Computed values

| Formula | Method | Remark | Atomic exchange rate per path, adatom with surface atom, at 25 °C [s⁻¹] | Atomic exchange rate per path, adatom with surface atom, at 100 °C [s⁻¹] | Atomic exchange rate per path, adatom with surface atom, at 250 °C [s⁻¹] | Atomic exchange rate per path, adatom with surface atom, at 400 °C [s⁻¹] |
|---|---|---|---|---|---|---|
| Mo monomer on a monolayer of Pd strained pseudomorphically to Cu(100) | transition-state theory on r²SCAN+rVV10 | not checked against measurements; the adatom is metastable, as it's lower once it enters or rearranges the surface; the adatom is partly embedded, or the surface buckles under it; probably depends on the cell's size; functionals disagree on its spin; the added element's arrangement is assumed; the prefactor is assumed, and may be tenfold off | 15000 | 720000 | 6.2e+07 | 7.3e+08 |
| Cu monomer on Ta(110) with a quarter of the first-layer atoms replaced by Si | transition-state theory on RPBE with r²SCAN+rVV10's prefactor | not checked against measurements; the added element's arrangement is assumed; the prefactor is assumed, and may be tenfold off | 67 | 9800 | 2.9e+06 | 6.8e+07 |
| a single Ru adatom on Mo(110) with Ni in a quarter of its top layer | transition-state theory on r²SCAN+rVV10 | not checked against measurements; the added element's arrangement is assumed; the prefactor is assumed, and may be tenfold off | 5.8e-06 | 0.020 | 220 | 37000 |
| Ru monomer on W(110) with a quarter of the first-layer atoms replaced by Pb | transition-state theory on PBEsol with r²SCAN+rVV10's prefactor | not checked against measurements; the adatom is metastable, as it's lower once it enters or rearranges the surface; the added element's arrangement is assumed; the prefactor is assumed, and may be tenfold off | 7.8e-12 | 3.7e-07 | 0.080 | 72 |
| W monomer on a monolayer of Pd strained pseudomorphically to Ru(0001) | transition-state theory on r²SCAN+rVV10 | not checked against measurements; functionals disagree on its spin; the added element's arrangement is assumed; the prefactor is assumed, and may be tenfold off | 19 | 3100 | 1e+06 | 2.5e+07 |